{"compound": "LaHfNbO6", "space_group": "P-31c, trigonal", "system": "(0001) biaxial strain, ε = +0.5%", "method": "r2SCAN+D3(BJ)-ATM", "total energy per atom referenced to zero strain [meV atom⁻¹]": 0.665, "⟨σ∥⟩ (tension positive) [GPa]": 1.495}
{"compound": "pyrochlore Sc2Si2O7", "space_group": "Fd-3m", "system": "-1% biaxial strain in the (111) plane", "method": "r2SCAN+D3(BJ)-ATM", "total energy per atom referenced to zero strain [meV atom⁻¹]": 2.969, "⟨σ∥⟩ (tension positive) [GPa]": -5.335}